Computed values

tetragonal Al$_2$Ru$_3$Ti (110) surface in P4/mmm, #123, 8.5 Å thick by SevenNet-l3i5 (machine-learned potential) → E$_{surf}$ 2.24 J m⁻²
tetragonal Pt$_2$NbMg (110) surface in P4/mmm, #123, 6.1 Å thick by DFT-r2SCAN → E$_{surf}$ 1.98 J m⁻²
Na5HCl4 in I4/mmm, (100) surface, 7.8 Å film by DFT-r2SCAN → ionization potential 5.40 eV
Mg3Ir2PdIn3 in P-62m by DFT-r2SCAN → formation energy -0.38 eV per atom
Ti3FeAl3Si2 in P31m, As substituting for Si, 1 in 6 by DFT (LDA) (remark: doubtful: it includes the strain energy of another functional's geometry) → ΔE$_{sub}$ 0.00 eV
orthorhombic NiCo$_2$Rb$_2$S$_4$ in Fmmm, #69 by SevenNet-l3i5 (machine-learned potential) (remark: doubtful: it relaxed to a cell whose proportions differ from the given one's by over 8%) → formation energy -0.68 eV per atom
trigonal Sn$_2$Al$_3$RhLa$_3$ in P31m, #157, In$_\text{Sn}$ defect, 1-in-6 replacement by DFT-HSE06 (remark: doubtful: it includes the strain energy of another functional's geometry) → ΔE$_{sub}$ 0.60 eV
MgZn2S2Se in Cm, Te substituting for S (next to 1 Mg and 3 Zn), 1 in 12 by r²SCAN+D3(BJ) → calculated widest DOS gap near the Fermi level E$_F$ 2.640 eV, calculated HOMO-LUMO gap 2.640 eV
trigonal SnSi$_3$C$_2$Ge$_2$ (11-20) surface in P3m1, #156, 9.0 Å thick by DFT-r2SCAN → calculated band gap E$_g$ 0.24 eV
tetragonal Al$_4$PdPt$_3$Sr$_2$ in P-4m2, #115, V$_\text{Pt}^{×}$ defect (4-fold site), 30-atom supercell by DFT-r2SCAN → average outward breathing displacement of the defect's nearest neighbours -0.094 Å, maximum displacement of a host atom from its unrelaxed position 0.124 Å
Zr4CuNi in I422 by DFT-HSE06 → average volume per atom 18.7 A^3/atom
Zr2CoNiBi2 in P-4m2 by r²SCAN+rVV10 → N(E) within ~0.4 eV of E$_F$ 0.469 states/eV per atom
hexagonal Al$_3$Ni$_2$Sc in P6$_3$/mmc, #194, V$_\text{Al}^{×}$ defect (4-fold site), 48-atom supercell by DFT-HSE06 → N(E) within ~0.4 eV of E$_F$ 0.290 states/eV per atom
hexagonal Fe$_3$Cr$_3$GeAs$_2$ in P-62m, #189 by DFT-HSE06 → net magnetization 1.87 μ_B/atom
Nb3B2 in P4/mbm, (101) surface, 8.7 Å film by BEEF-vdW → N(E) within ~0.2 eV of E$_F$ 0.592 states/eV per atom
hexagonal ZrY$_2$Mg$_6$ in P6/mmm, #191, Zr$_\text{Y}^{×}$ defect, pure-element reservoirs, 27-atom supercell by DFT (LDA) (remark: doubtful: it includes the strain energy of another functional's geometry) → defect formation enthalpy ΔH$_f$ 0.76 eV
ScRh4Ga3 in R-3m, (10-10) surface, 3.7 Å film by DFT-HSE06 → work function Φ 4.30 eV
Nb4Mo3Rh in Pmmm by mBEEF → N(E) within ~0.4 eV of E$_F$ 0.640 states/eV per atom
cubic CoThSb in F-43m, #216, V$_\text{Th}^{×}$ defect, 48-atom supercell by PBEsol+SOC (remark: doubtful: the moment doesn't fit the electron count, so bands are partly filled on this k-mesh) → total magnetization of the cell 3.787 Bohr magnetons, maximum spin magnetic moment on a single atom 0.939 Bohr magnetons, max. abs. orbital moment on a single atom 0.091 Bohr magnetons
La2ReO5 in I4/m by CHGNet 0.3.0 (machine-learned potential) → average volume per atom 15.2 A^3/atom
tetragonal ReCs$_3$O$_4$ in I-42m, #121 by DFT-PBEsol → bulk elastic modulus 29 GPa
rhombohedral AuPt$_2$Sr$_4$ (10-11) surface in R-3m, #166, 8.8 Å thick by DFT-HSE06 → work function Φ 2.59 eV
orthorhombic PtLaGe$_2$ in Cmcm, #63 by DFT-PBEsol → bulk elastic modulus 109 GPa
GaCoGe, (110) slab, slab thickness of about 10 Å, surface indexed in the ordered cell by HSEsol → work function Φ 4.80 eV
tetragonal ordered Hf$_{0.5}$Zr$_{0.5}$Ga in I-4m2, #119 by DFT-r2SCAN → average volume per atom 18.8 A^3/atom
orthorhombic Zn$_3$Ba$_4$Ge in Pmm2, #25, V$_\text{Zn}^{×}$ defect (site 1 of 3), 32-atom supercell by DFT-r2SCAN → N(E) within ~0.4 eV of E$_F$ 0.871 states/eV per atom
orthorhombic Hf$_2$TiWCrN$_5$ in Imm2, #44 by SevenNet-0 (machine-learned potential) → formation energy -1.12 eV per atom
hexagonal TlYMg (10-10) surface in P-62m, #189, 6.5 Å thick by vdW-DF-C09 → work function Φ 2.71 eV
monoclinic CrCs$_4$Se$_3$S in Cm, #8 by DFT-HSE06 → calculated band gap E$_g$ 2.01 eV
tetragonal NiCo$_3$ in I4/mmm, #139 by DFT-r2SCAN → lowest optical phonon frequency at Γ (imaginary shown as negative) 197.5 cm⁻¹
monoclinic Y$_3$CeS$_6$ (010) surface in P2$_1$/m, #11, 7.8 Å thick by MACE-MPA-0 (machine-learned potential) → E$_{surf}$ 0.71 J m⁻²
Sr4Ca3, (110) film, about 10 Å thick ({110} on the underlying cubic axes) by DFT-HSE06 → N(E) within ~0.2 eV of E$_F$ 1.196 states/eV per atom